DFT results

r2SCAN+U run on orthorhombic CaVO₃ [Pnma] finished: calculated smallest direct gap = 0.48 eV
DFT (r2SCAN) run on GaPO4 [Cmcm] finished: ρ = 4.14 g/cc, formation energy with respect to competing phases = 84 meV atom⁻¹, cohesive energy of the solid = 5.16 eV/atom [measured: GaPO4 (trigonal (quartz form), P3121): density 3.54 g/cm³ (X-ray density)]
DFT (r2SCAN) run on Fe4Ni2Pt [P4/mmm] finished: E_f = -0.16 eV/atom
r2SCAN+rVV10 run on AlSnAsO₄ [P2₁] finished: volume = 14.7 Å³/atom
r2SCAN+rVV10 run on CdBr2 [Pa-3] finished: ρ = 5.65 g/cc, formation energy with respect to competing phases = 88 meV atom⁻¹, cohesive energy of the solid = 2.39 eV/atom [measured: CdBr2 (R-3m): density 5192 kg/m³ (298 K), cohesive energy 156.4 kcal/mol (298 K)]
r2SCAN+rVV10 run on scandium sesquisulfide [R-3c] finished: volume = 21.0 Å³/atom
DFT (r2SCAN) run on BaLa₃As₃S [P3m1] finished: volume = 30.6 Å³/atom
DFT (r2SCAN) run on BaLa₅Ir₃ [Pnma] finished: ρ = 7.34 g/cc, formation energy with respect to competing phases = 9 meV atom⁻¹, cohesive energy of the solid = 5.42 eV/atom, total density of states (TDOS) at E_F = 0.69 per eV per atom
DFT (r2SCAN) run on Cu3SiO3 [P1] finished: magnetization M = 0.00 μ_B/atom
DFT (r2SCAN) run on ZnW2O5 [P3m1] finished: E_f = -1.99 eV/atom
r2SCAN+rVV10 run on rhenium(IV) oxide [Pbcn] finished: bulk modulus B = 299 GPa
the relaxation of a second structure type (r2SCAN+rVV10) run on AgHgSe₂ [R-3m] finished: ΔE_g (DFT) on going to the chalcopyrite phase = 0.00 eV, volume difference of the chalcopyrite polymorph relative to the original structure = 25.1 %
r2SCAN+rVV10 run on SnOS [P-3] finished: ρ = 5.01 g/cc, formation energy with respect to competing phases = 124 meV atom⁻¹, cohesive energy of the solid = 4.24 eV/atom [measured: SnOS (phase not stated): density 5.31 g/cm³ (experimental, not X-ray)]
hybrid DFT (HSE06) run on Ir2WO6 [P42/mnm] finished: magnetization M = 0.00 μ_B/atom
DFT (r2SCAN) run on ZrTi₂Mo₁₈Se₂₄ [P-1] finished: bulk modulus B = 58 GPa
DFT (r2SCAN) run on TaRhCu [Imm2], (1 0 3) slab finished: surface formation energy = 2.56 J m-2
DFT (r2SCAN) run on Cu₂₀Zn₃Be₇O₄₀ [I-4m2] finished: E_f = -1.10 eV/atom
r2SCAN+rVV10 run on Ti₃Sb₄ [I-43d] finished: E_f = -0.26 eV/atom
DFT (r2SCAN) run on ZrMo2N4 [Immm] finished: volume = 10.7 Å³/atom
r2SCAN+rVV10 run on HgMoSe₂ [P-6m2] finished: E_f = -0.55 eV/atom
DFT (r2SCAN) run on Mn₈Si [R-3] finished: volume = 14.4 Å³/atom
r2SCAN+U run on Na₃CoO₄ [Pmn2₁] finished: shear modulus = 12 GPa, Young's modulus (Y) = 34 GPa
PBEsol+DMFT at 600 K, paramagnetic run on Co2TaO6 [P-31m], double counting: following, bands: pbesol, kelvin: 600 finished: band gap of the paramagnetic state from DMFT = 0.0 eV, mass enhancement m*/m from DFT+DMFT = 1.65, γ per formula unit (DMFT) = 48.3 mJ/(mol K²), max. long-lived local moment m_z (DMFT, PM phase) = 0.45 μB, max. local √⟨m_z²⟩ (DMFT) = 1.30 μB
r2SCAN+rVV10 run on Co₃In₂P₄ [I4/mmm] finished: E_f = -0.09 eV/atom